{"formula": "Sr2ZrSnO6", "sg": "P4/mmm", "xc": "MACE-MPA-0 (machine-learned potential)", "formation energy from the elements [eV/atom]": -2.85}
{"formula": "1T-platinum diselenide", "sg": "No. 164", "case": "two-dimensional (2D) nanosheet, layer number N = 1", "xc": "DFT-r2SCAN", "remark": "doubtful: it includes the strain energy of another functional's geometry", "formation energy from the elements [eV/atom]": -0.43}
{"formula": "trigonal Na3ClI2", "sg": "No. 164", "case": "neutral Na vacancy defect (next to 3 Cl and 3 I), supercell of 24 atoms", "xc": "DFT (LDA)", "remark": "doubtful: the moment doesn't fit the electron count, so bands are partly filled on this k-mesh", "net spin magnetic moment per cell [Bohr magnetons]": 0.549, "largest single-site spin moment (m_max) [Bohr magnetons]": 0.134}
{"formula": "orthorhombic VOClBr", "sg": "No. 44", "xc": "vdW-DF-C09", "formation energy from the elements [eV/atom]": -1.86}
{"formula": "orthorhombic WMoTe4", "sg": "No. 51", "case": "neutral W vacancy defect, supercell of 24 atoms", "xc": "rev-vdW-DF2", "mean outward displacement of first-shell atoms from the defect site [Å]": -0.074, "maximum host-atom displacement Δr_max [Å]": 0.112}
{"formula": "TiC", "sg": "P63/mmc", "case": "(0001) surface, 12.9 Å film", "xc": "rVV10", "work function Φ [eV]": 4.43, "measured": "TiC (Fm-3m): work function 3.35 eV (thermionic emission)"}
{"formula": "rhombohedral InPbTe2", "sg": "No. 166", "case": "substitutional Cl on the Te site, doped with 25% chlorine", "xc": "DFT-PBE", "a-axis lattice constant [Å]": 4.534, "c [Å]": 22.85, "average of the 6 shortest interatomic distances from the doping site [Å]": 3.247, "volumetric strain based on volume per atom [%]": 2.159}
{"formula": "orthorhombic HfTi3O8", "sg": "No. 71", "case": "substitutional Nb on the Ti site (site 2 of 2), doped with 11.1% niobium", "xc": "DFT-PBE", "theoretical largest gap near EF [eV]": 2.146, "theoretical highest occupied to lowest unoccupied eigenvalue gap [eV]": 0.000}
{"formula": "rhombohedral B2NP", "sg": "No. 160", "case": "(11-20) facet, film 5.8 angstroms in thickness", "xc": "PET-OMAD-S (machine-learned potential)", "surface energy σ [J/m²]": 0.38}
{"formula": "Al5P4As", "sg": "R3m", "case": "neutral Al vacancy (site 3 of 5), 30-atom cell", "xc": "r²SCAN+D3(BJ)", "remark": "doubtful: the moment doesn't fit the electron count, so bands are partly filled on this k-mesh", "net spin magnetic moment per cell [Bohr magnetons]": 2.565, "largest single-site spin moment (m_max) [Bohr magnetons]": 0.253}
{"formula": "α-quartz SiO2", "sg": "P3221", "case": "(0001) surface, 9.1 Å film", "xc": "PBE+D3(BJ)", "remark": "doubtful: it includes the strain energy of another functional's geometry", "surface energy σ [J/m²]": 2.36, "measured": "SiO2 (quartz, P3121): mean surface energy 0.78 J/m² (powder)"}
{"formula": "zinc-blende SiGe", "sg": "No. 216", "case": "(110) facet, 5.9 Å thick hydrogen-passivated film", "xc": "HSE06@PBE", "theoretical Eg (direct) [eV]": 2.174}
{"formula": "rutile magnesium fluoride", "case": "(001) facet, film 4.6 angstroms in thickness", "xc": "WC", "remark": "doubtful: it includes the strain energy of another functional's geometry", "surface energy σ [J/m²]": 1.08}
{"formula": "H2CoO2", "sg": "C2/m", "case": "neutral H vacancy, 30-atom cell", "xc": "rVV10", "remark": "doubtful", "maximum host-atom displacement Δr_max [Å]": 0.487}
{"formula": "Ca", "case": "(110) film, about 10 Å thick", "xc": "DFT-PBE", "mean density of states in a window of roughly ±0.2 eV centred on EF [states/eV per atom]": 1.367}
{"formula": "tetragonal Mg2TeS", "sg": "No. 115", "case": "neutral interstitial Mg, 32-atom cell, chemical potentials of the pure elements", "xc": "DFT (LDA)", "remark": "doubtful: it includes the strain energy of another functional's geometry", "energy of formation [eV]": 2.06}
{"formula": "trigonal HfMoCN", "sg": "No. 156", "case": "substitutional Sn on the Hf site, 1/9 substitution", "xc": "PET-OMat-S (machine-learned potential)", "substitution energy [eV]": 3.92}
{"formula": "HfPt3S3Te2Se3", "case": "two-dimensional (2D) nanosheet", "xc": "GLLB-SC", "theoretical E_gap [eV]": 0.52}
{"formula": "trigonal HfSnS3Se", "sg": "No. 156", "case": "substitutional As on the Se site, 1/4 substitution", "xc": "PET-MAD-S 1.6+D3(BJ) (machine-learned potential)", "substitution energy [eV]": 2.26}
{"formula": "orthorhombic Mo3ReS8", "sg": "No. 25", "case": "substitutional Cl on the S site (site 1 of 4), doped with 12.5% chlorine", "xc": "PBE+D3(BJ)", "a-axis lattice constant [Å]": 3.134, "unit-cell parameter b [Å]": 12.20, "c [Å]": 5.420, "average of the 3 shortest interatomic distances from the doping site [Å]": 2.534, "volumetric strain based on volume per atom [%]": 0.836}
{"formula": "orthorhombic NbWMo2S8", "sg": "No. 25", "xc": "PBE+D3(BJ)", "mean density of states in a window of roughly ±0.4 eV centred on EF [states/eV per atom]": 0.240}
{"formula": "hexagonal SnSiC2", "sg": "No. 186", "case": "neutral Sn vacancy defect, supercell of 32 atoms", "xc": "DFT-PBEsol", "mean outward displacement of first-shell atoms from the defect site [Å]": 0.065, "maximum host-atom displacement Δr_max [Å]": 0.159}
{"formula": "KRbSr2Cl6", "sg": "Cmmm", "xc": "DFT (LDA)", "remark": "doubtful: it includes the strain energy of another functional's geometry", "energy of mixing ΔE_mix (reference states: RbSrCl3 and KSrCl3, both in space group P4/mbm) [meV/atom]": 0.444}
{"formula": "orthorhombic indium oxide", "sg": "No. 60", "case": "(010) facet, film 11.0 angstroms in thickness", "xc": "BLYP", "theoretical E_gap [eV]": 0.33, "measured": "bulk In2O3 (bixbyite, Ia-3): band gap 2.9 eV (direct)"}
{"formula": "GaAlAsSb", "sg": "R3m", "case": "neutral Ga-on-Al antisite, 28-atom cell", "xc": "DFT (LDA)", "theoretical highest occupied to lowest unoccupied eigenvalue gap [eV]": 0.000}
{"formula": "diamond cubic silicon", "sg": "No. 227", "case": "neutral interstitial H, 32-atom cell, chemical potentials of the pure elements", "xc": "DFT-r2SCAN", "remark": "doubtful: it includes the strain energy of another functional's geometry", "energy of formation [eV]": 1.65}
{"formula": "monoclinic W2Se3Te", "sg": "No. 12", "case": "two-dimensional (2D) nanosheet, layer number N = 1", "xc": "HSE06@PBE", "remark": "doubtful", "E_vac − E_CBM [eV]": 2.96}
{"formula": "monoclinic Ta4NbWCN5", "sg": "No. 6", "xc": "DFT-PBEsol", "mean density of states in a window of roughly ±0.4 eV centred on EF [states/eV per atom]": 0.143, "energy of mixing ΔE_mix (reference states: Ta4Nb2CN5 and Ta4W2CN5, both in space group Pm) [meV/atom]": -37.30}
{"formula": "orthorhombic GaAl2Sb2As", "sg": "No. 44", "case": "(100) facet, film 4.3 angstroms in thickness", "xc": "PET-MAD-S 1.6 (machine-learned potential)", "surface energy σ [J/m²]": 0.53}
{"formula": "cubic molybdenum", "sg": "No. 229", "xc": "DFT-PBE", "a-axis lattice constant [Å]": 3.161, "measured": "a = 3.14 Å (bcc, 293 K)"}
{"formula": "rhombohedral CdZnTe2", "sg": "No. 160", "case": "(11-20) facet, film 9.0 angstroms in thickness", "xc": "PBEsol+D3(BJ)", "E_vac − E_CBM [eV]": 3.87}
{"formula": "tetragonal thallium monoselenide", "sg": "No. 140", "case": "(101) facet, film 5.2 angstroms in thickness", "xc": "HSE03", "remark": "doubtful: the cells may differ in a second way, such as a distortion that only some of them made, so their differences needn't come from the stated change", "valence band maximum below the vacuum level [eV]": 5.32}